First-principles data

Q: What does DFT-PBEsol give for Mg4ZrAg [P4/mmm] (remark: without LO-TO splitting)?
A: The highest phonon wavenumber at q = 0 (without LO–TO splitting) is 259 cm-1.

Task: estimate the PET-OMAD-S (machine-learned potential) result for CdIn$_2$S$_4$ (cadmium indium sulfide) [I-4, tetragonal] (remark: without LO-TO splitting).
Answer: highest phonon wavenumber at q = 0 (without LO–TO splitting) 318 cm-1
In experiments on CdIn2S4 (spinel, Fd-3m), the highest zone-centre phonon is 366 cm⁻¹ (single crystal, Raman, A1g mode).

Task: estimate the EAM (force field) result for Pt3CuAl2 [P3m1] (+1.2% biaxial strain in the (0001) plane) (remark: doubtful: it relaxed to a cell whose proportions differ from the given one's by over 8%; without LO-TO splitting).
Answer: highest phonon wavenumber at q = 0 (without LO–TO splitting) 273 cm-1

Q: What does SevenNet-l3i5 (machine-learned potential) give for TaRuIrAl [Pmmm] (remark: without LO-TO splitting)?
A: The highest phonon wavenumber at q = 0 (without LO–TO splitting) is 267 cm-1.

Task: estimate the DFT-PBEsol result for HfTi$_2$SiC$_4$ [P3m1, trigonal] ((0001) plane strained biaxially by -0.8%) (remark: without LO-TO splitting).
Answer: highest phonon wavenumber at q = 0 (without LO–TO splitting) 810 cm-1

Task: estimate the GFN1-xTB (tight binding) result for B4N2AsP [Pm] (at 4.5 GPa) (remark: without LO-TO splitting).
Answer: highest phonon wavenumber at q = 0 (without LO–TO splitting) 993 cm-1

Task: estimate the DFT-r2SCAN result for Cd7Sn3 [C2/m] (remark: without LO-TO splitting).
Answer: highest phonon wavenumber at q = 0 (without LO–TO splitting) 110 cm-1

Task: estimate the DFT-r2SCAN result for TaCuAl2 [P4/mmm] (remark: without LO-TO splitting).
Answer: highest phonon wavenumber at q = 0 (without LO–TO splitting) 377 cm-1

Q: What does HISS give for B19 MoRh [Pmma, orthorhombic] (uniaxial [010] strain of +1.2%) (remark: without LO-TO splitting)?
A: The highest phonon wavenumber at q = 0 (without LO–TO splitting) is 230 cm-1.

Task: estimate the rVV10 result for the tin platinum selenide SnPt$_2$Se$_6$ [P-3m1, trigonal] (P = 8 GPa) (remark: without LO-TO splitting).
Answer: highest phonon wavenumber at q = 0 (without LO–TO splitting) 234 cm-1

Q: What does DFT-PBEsol give for SrAg2Al [R-3m] (remark: without LO-TO splitting)?
A: The highest phonon wavenumber at q = 0 (without LO–TO splitting) is 266 cm-1.

Q: What does DFT-r2SCAN give for the barium magnesium arsenide Ba$_3$Mg$_2$As$_4$ [C2/m, monoclinic] (P = 1.5 GPa) (remark: without LO-TO splitting)?
A: The highest phonon wavenumber at q = 0 (without LO–TO splitting) is 280 cm-1.